Simulation summary

## alpha-AlF3(11-20), reaction AlH2* + F* + H2(g) → AlH3* + HF(g) at a top Al atom (originally bonded to 5 F), 1.39 nm² supercell
ωB97M-V//r2SCAN+rVV10 results
remark: not checked against measurements; a state may be metastable
reaction energy for uptake of the ligand: 2.25 eV

## one N atom replacing one O atom in amorphous In-Zn oxide (In:Zn atomic ratio 1:1), E_F = E_C, relative to ½N2 and ½O2, O site with In neighbors at 2.08, 2.09, 2.26 and 2.33 Å in the pristine host
hybrid DFT (HSE06) results
remark: a learned potential made the glass; not checked against measurements, and a related check on crystals missed; a single hole may be bound too weakly; one site in one model
energy required to form the defect in charge state 0: 5.19 eV

## a-InGaZnO4 at a low density of 5.53 g/cm³, In atom (bonded to 5 O; to 4 O without the defect; 2.72 Å from the defect) at an O vacancy holding one H (charge -1; as H on metal; the missing O was bonded to 4 In; nearest metals In at 1.9 Å, In at 2.0 Å, In at 2.5 Å, In at 2.7 Å and Ga at 3.6 Å)
DFT (r2SCAN) results
remark: not checked against measurements; a learned potential made the glass; metals trap two of the electrons, and in HSE06 such forms are almost never as stable as charge +1; includes a lasting rearrangement of the glass; without the cell's charged background, about 0.2 eV higher per unit of positive charge; with the core hole its sign may differ
initial-state In 1s core-level shift (CLS) from the mean In binding energy in the defect-free film: -0.61 eV
In 1s binding energy shift without final-state effects, relative to the same atom in the absence of the defect: -0.35 eV

## quartz (SiO2) [P3_221], Ag interstitial defect, overall spin moment 1 μB when the defect charge is 0, 0 μB when it is -1, metastable arrangement when it is 0
r2SCAN + one-dimensional multiphonon theory with HSE06 coupling results
remark: one charge is never the lowest (negative U); other routes probably dominate; such values missed their lab check badly, and real capture can be far faster
electron trapping cross-section at room temperature, direct multiphonon mechanism, trap charge 0 before capture: 2.8e-23 cm²

## amorphous Si3N4 with 4.3 NH2 and 4.3 NH per nm², reaction N-H* + MoO2Cl2 → N-MoO2Cl* + HCl at a full inhibitor layer of hexafluoroacetylacetone (enol) (bound by Hhfac + NH2* → C5HO2F6* + NH3; 1.7 per nm²), less one molecule per cell,, 1.16 nm² cell, gas at 10 Pa
transition-state theory on optB88-vdW//r2SCAN+rVV10 results
remark: not checked against measurements; from a constrained structure, not a true saddle; its edge-sharing tetrahedra may be unusually reactive; one patch of a glass that a learned potential made; the slab has a lower form; with estimated vibrations
log10 of the net turnover frequency in s⁻¹ at 250 °C, neglecting competing reactions: 0.4
log10 of the net turnover frequency in s⁻¹ at 400 °C, neglecting competing reactions: 0.2
log10 of the net turnover frequency in s⁻¹ at 550 °C, neglecting competing reactions: 0.2

## elementary step *NiCl2 + *Al → *AlCl + *NiCl on the Al–Ni-terminated (110) surface of NiAl
r2SCAN+rVV10//rev-vdW-DF2 results
remark: this method puts whole depositions too far uphill
energy change of the surface reaction, each species adsorbed on its own: -1.09 eV

## atomic Cl adsorbed on Al-terminated RuAl(100)
rev-vdW-DF2 results
d_min(Cl–Al), adsorbate Cl to surface Al: 2.21 Å

## CuAu-ordered Ga0.5Al0.5As [P-4m2], substitutional Zr on the Al site, chemically ordered alloy
hybrid DFT (HSE06) results
remark: this method missed its lab check on levels
ZPL position for hole capture by a center of charge 0: 1.21 eV
relaxation energy for hole capture in charge state 0: 0.10 eV
PL peak position for radiative hole capture by the 0 charge state: 1.11 eV
emission FWHM at room temperature for hole capture in charge state 0: 0.17 eV

## diamond (C), Cr interstitial defect
hybrid DFT (HSE06) results
remark: a lower state may be missing; less sure for a partly filled d or f shell; the host's gap may be too narrow; this method missed its lab check
charge-state transition level (2+/+) referenced to the VBM: 0.32 eV
charge-state transition level (2+/+) under the CBM: 4.98 eV
charge-state transition level (+/0) referenced to the VBM: 1.30 eV
charge-state transition level (+/0) under the CBM: 4.00 eV
charge-state transition level (0/-) referenced to the VBM: 3.76 eV
charge-state transition level (0/-) under the CBM: 1.54 eV

## W_ad on bcc-W(321), in a larger supercell of 144 lattice sites, no surface reconstruction
RPBE results
remark: not checked against measurements
formation energy with respect to the bulk: 0.65 eV

## isolated Cs atom on a suspended pristine 1T-HfS2 monolayer, adsorption geometry, 48-atom sheet under periodic boundary conditions
HSE06+rVV10 on r2SCAN+rVV10 geometries results
remark: the spin state depends on the k-mesh
energy of the highest occupied state referenced to the atom-side vacuum level: -3.73 eV
absolute LUMO level on the vacuum scale, atom side: -3.49 eV

## clean ruthenium (0001) surface, reaction [C5H14NSi]* + Hf(OtBu)4 → OtBu* + [C5H14NSi]Hf(OtBu)3* (Hf(OtBu)4 = tetrakis(tert-butoxo)hafnium) at a full inhibitor layer of (dimethylamino)trimethylsilane (bound by SiMe3(NMe2) → SiC5H14N* + ½ H2; 1.9 per nm²), less one molecule per cell,, in-plane cell area 1.57 nm², pressure of the gas 10 Pa
transition-state theory on r2SCAN+rVV10 results
remark: not checked against measurements; from a constrained structure, not a true saddle; with estimated vibrations
log10 of the attempt frequency for reaction from the adsorbed state in s⁻¹ at 250 °C: 11.8
log10 k_fwd (k_fwd in s⁻¹, adsorbed reactant) at 250 °C: -13.3

## aqueous half-reaction [CrO3(OH)]⁻ + 2 H2O + 3 H⁺ + 3 e⁻ ⇌ [Cr(OH)4(H2O)2]⁻
ωB97M-V/SMD//B3LYP-D4 with no outer waters results
remark: this method missed its lab check; the method's mean absolute error on like measurements is 0.49 V
E° vs SHE: 1.04 V

## amorphous Al2O3 surface bearing 7.2 OH groups per nm², W(CO)6 adsorbed, surface cell area 1.11 nm²
transition-state theory on rev-vdW-DF2//r2SCAN+rVV10 results
remark: not checked against measurements; includes a surface proton's move; one patch of a glass that a learned potential made; the slab has a lower form
Arrhenius activation energy E_a,des for desorption of the intact molecule, T = 250 °C: 0.49 eV
common logarithm of k_des in s⁻¹ for the molecularly adsorbed species leaving intact at 150 °C: 11.4
common logarithm of k_des in s⁻¹ for the molecularly adsorbed species leaving intact at 250 °C: 12.5

## gaseous MoH(CO)2⁻, triplet, anion of: dicarbonylhydridomolybdenum
ωB97M-V//ωB97X-D3(BJ) results
remark: a ground state's spin is unsure
S–T gap E_singlet − E_triplet (without ZPVE): 0.09 eV

## Mg-doped monoclinic HfO2 (P21/c) with Mg on 3.12% of cation sites and charge-compensating vacancies on 1.56% of O sites, in-plane cell vectors of the polar phase's (111) plane scaled by 0% biaxial strain, own orientation of lowest energy, one special quasi-random Hf31MgO63 cell
r2SCAN+rVV10 results
remark: not checked against measurements; the monoclinic phase is strongly distorted
energy relative to the polar orthorhombic Pca2_1 film: 44.1 meV per formula unit

## HCOOH* → COOH* + H* on Mo(110) precovered with 5.3 Cl/nm², supercell area of 1.12 nm²
harmonic transition-state theory on RPBE//rev-vdW-DF2 results
remark: the layer rearranges into a higher form than its reference, and a lower one may exist; the barrier may be too high, as the path starts above the reactants' lowest state
log10 k_fwd (s⁻¹) at 200 °C: 12.0
log10 k_fwd (s⁻¹) at 300 °C: 12.2
log10 k_fwd (s⁻¹) at 400 °C: 12.4

## amorphous In-Ga-Zn-O (In:Ga:Zn = 1:2:1), O atom (bonded to 2 In, 1 Ga and 1 Zn; to 1 In, 1 Ga and 1 Zn without the defect; 2.42 Å from the defect) at an O vacancy holding one H (charge +1; as H on metal; the missing O was bonded to 1 In, 2 Ga and 1 Zn; nearest metals Zn at 1.9 Å, In at 2.0 Å, Ga at 2.4 Å, Ga at 2.9 Å and Ga at 3.2 Å)
LAK on r2SCAN geometries results
remark: such values missed their lab check; a learned potential made the glass; includes a lasting rearrangement of the glass
¹⁷O quadrupole coupling C_Q (eQV_zz/h): -2.60 MHz

## dissociative attachment process e + Ge(SiCl3)Cl3 → Cl + Ge(SiCl3)Cl2⁻ in the gas phase
r2SCAN-D4//ωB97X-D3(BJ) results
remark: not checked against measurements
thermodynamic threshold energy at 0 K: 0.21 eV

## free-standing (110) film of 7 cation layers cut from zinc blende (F-43m) AlN, indexing cell: 4.4 × 4.4 × 4.4 Å, adsorbates: none
one-shot HSE06 on r2SCAN+rVV10 orbitals and geometries results
remark: this method missed its lab check; the k-mesh can miss a band edge
ionization energy from the bulk VBM averaged over both surfaces: 7.05 eV

## Co [P63/mmc], cleavage through a sheet of Sn on Co sites in the (0001) plane, 4.78 Sn per nm² or 1 per 4 primitive cells of the plane, neutral cell, cut between atomic planes 1.98 Å apart
RPBE on rescaled PBEsol geometries results
remark: not checked against measurements
change in work of separation per Sn solute atom vs. the undoped crystal, without surface relaxation: -1.32 eV
ideal cleavage strength (rigid separation, estimated at the opening where the PBEsol stress peaks): 22.7 GPa
estimated change in peak cohesive stress (σ_max − σ_max,pure)/σ_max,pure at the PBEsol peak-traction opening: -21.4 %

## Ga2O3 with an amorphous structure, O atom (bonded to 3 Ga at 1.81 to 1.90 Å) (the higher in coupling of 2 such), no defects, quench #1
DFT (r2SCAN) results
remark: such values missed their lab check; a learned potential made the glass
¹⁷O quadrupole coupling C_Q (eQV_zz/h): 6.09 MHz
electric-field-gradient (EFG) asymmetry η: 0.21

## amorphous In-Ga-Zn-O (In:Ga:Zn = 5:1:6), O atom (bonded to 1 In and 3 Zn; 3.63 Å from the defect) at interstitial H (charge +1; as a hydroxyl; nearest metals Zn at 2.3 Å, Zn at 2.5 Å, In at 2.5 Å, In at 2.7 Å and In at 2.9 Å)
LAK on r2SCAN geometries results
remark: such values missed their lab check; a learned potential made the glass
¹⁷O quadrupole coupling C_Q (eQV_zz/h): 2.09 MHz

## gas-phase dissociation FeCp(SiH3)(CO)⁻ → FeCp(CO)⁻ + SiH3
ωB97M-V//ωB97X-D3(BJ) results
remark: not checked against measurements; spin-contaminated
0 K dissociation energy: 3.00 eV

## the first transition state in the aqueous cleavage of the Si-N bond of Si(NHSiH3)2(OH)-NHSiH3 (a cluster model of silicon nitride) by HF, 3 further explicit waters, etchant at 1 mol/L, associative path; at this point: Si-F forms
B3LYP-D4/C-PCM results
silicon–nitrogen separation along the bond to the leaving group: 1.727 Å
imaginary frequency magnitude: 92 cm⁻¹
bond-forming Si–F distance: 2.333 Å
forming bond–leaving group bond angle: 173 degrees

## Ru2Al3 [I4/mmm], Cl interstitial defect, in equilibrium with HCl and H2 at 1 bar each, compound phases excluded
r2SCAN+rVV10 on rescaled r2SCAN geometries results
remark: not checked against measurements
base-10 logarithm of the solid solubility of chlorine at 100 °C in atoms per matrix atom: -74.2
base-10 logarithm of the solid solubility of chlorine at 400 °C in atoms per matrix atom: -43.7
base-10 logarithm of the solid solubility of chlorine at 800 °C in atoms per matrix atom: -29.5

## the gas-phase ligand exchange TaBr5 + SiCl4 → TaBr4Cl + SiBrCl3
ωB97X-D3(BJ) results
bond length r(Ta–Br) (reactant 1, reacting bond): 2.46 Å
Mayer's bond order for the reacting tantalum-bromine bond in the first-listed reactant: 1.15
Hirshfeld stockholder charge of the first reactant's tantalum atom: 0.48 e
second reactant's reacting Si–Cl bond length: 2.02 Å
Si-Cl Mayer BO (reacting bond, reactant 2): 1.25
silicon partial charge in reactant 2 (Hirshfeld scheme): 0.34 e

## wurtzite BeO, complex of the O vacancy and a H interstitial defect, lowest formation energy configuration for each q
DFT (r2SCAN) results
remark: not checked against measurements
Ω_rel for q = -3 with E_F at the valence-band maximum: 15.7 Å^3
defect relaxation volume in charge state -3 at E_F = E_CBM: -8.0 Å^3
∂E^f/∂ε_biax, (001) plane, tensile ε > 0, q = -3, E_F = VBM: -373 meV/%
rate of change of the formation energy with uniaxial-stress tensile strain along [100], q = -3, Fermi energy at the valence band edge, lowest value over orientations: -189 meV/%
max. dE_f/dε over orientations (uniaxial stress ∥ [100], tensile ε > 0, q = -3, E_F = E_VBM): -74 meV/%

## the gas-phase protolysis Ga(CH3)3 + CH3OH → Ga(CH3O)(CH3)2 + CH4
transition-state theory with Eckart tunneling on CCSD(T)//ωB97X-D3(BJ) results
remark: the same calculation in ωB97M-V missed its lab check on rates; its basis overbinds saddles with such heavy atoms, so the barrier is probably too low
log10 of the high-pressure-limit rate constant (cm³ molecule⁻¹ s⁻¹) at 100 °C: -18.6
log10 of the high-pressure-limit rate constant (cm³ molecule⁻¹ s⁻¹) at 200 °C: -17.7
log10 of the high-pressure-limit rate constant (cm³ molecule⁻¹ s⁻¹) at 300 °C: -17.0
log10 of the high-pressure-limit rate constant (cm³ molecule⁻¹ s⁻¹) at 400 °C: -16.5

## CH3CH(C)NCHCNC adsorbate on Ni(111)
rev-vdW-DF2 results
net Bader charge of the adsorbate: -1.24 e
ΔΦ upon adsorption (1 adsorbate per 0.85 nm²): -0.79 eV
harmonic ν_max of the adsorbate: 3024 cm⁻¹

## Br-atom loss on electron ionization of gaseous SOBr (products: SO⁺ + Br + 2 e⁻)
ωB97M-V//ωB97X-D3(BJ) results
remark: not checked against measurements
thermodynamic threshold energy at 0 K: 12.03 eV

## Al(C2H5)2F adsorbed on Al-terminated γ-TiAl(110)
detailed balance with unit sticking on optB88-vdW//rev-vdW-DF2 results
remark: the same calculation in rev-vdW-DF2 missed its lab check on binding energies
log10(k_des/s⁻¹) at 200 °C: 2.2
log10(k_des/s⁻¹) at 300 °C: 5.0
log10(k_des/s⁻¹) at 400 °C: 7.0